DFT results

1. Ti5MoCo4 intermetallic (P4/mmm), +1.5% equibiaxial strain in (110): GGA-PBEsol (remark: without LO-TO splitting) top optical phonon 327 cm⁻¹
2. lead zinc sulfide (Pb3Zn2S5) (R-3m): HSE06 (remark: doubtful: it includes the strain energy of another functional's geometry) energy of formation -0.54 eV per atom
3. Ga3Al2P2Sb3 (R3m): SevenNet-0 (machine-learned potential) elastic constant C44 14.30 GPa, Poisson's ratio (Hill average) 0.338, Vickers hardness (empirical estimate) 2.905 GPa, longitudinal speed of sound in a polycrystal 4.198 km/s, transverse speed of sound in a polycrystal 2.075 km/s, elastic Debye temperature 235.1 K
4. plumbic oxide (Pnma): HSE06 (remark: doubtful) calculated smallest direct gap 0.830 eV